Calculated properties

DFT-LDA run on Hf0.5Zr0.5O2 with the monoclinic P21/c structure and 6.25% cationic substitution by Sn, epitaxially strained to the (111) plane of the polar phase at 0% biaxial strain, in its own lowest-energy orientation, single Hf15Zr15Sn2O64 SQS (remark: not checked against measurements; the monoclinic phase is strongly distorted) finished: direction-averaged clamped-strain static permittivity = 23.4, out-of-plane static dielectric constant at constant strain, long axis about 55° and twofold axis about 55° off the film normal, the normal lying in its acute angle = 20.8, mean high-frequency relative permittivity = 5.10, smallest principal static relative permittivity, strain-clamped = 16.0, middle principal static relative permittivity at fixed strain = 22.3, highest principal static relative permittivity at constant strain = 32.1
r2SCAN+rVV10 with PBEsol's Born charges and ε∞ run on SrTiO3 (perovskite, 8 f.u. cell, 2 Ca in place of Sr), one quasi-random cell, stress-free, space group Pmm2, pseudocubic axes a ≤ b ≤ c, single domain at 0 K and fixed strain (remark: this method missed its lab check; the perovskite cell's tilts and polarity may come from its cation order; a very soft mode makes the permittivity uncertain along one axis; the cell is polar, so this may be a frozen ferroelectric's response; omits the quantum motion that keeps real SrTiO3 non-polar) finished: orientationally averaged static dielectric constant = 425, a-axis static dielectric constant = 630, total (electronic + ionic) dielectric constant along b = 530, c-axis static κ = 120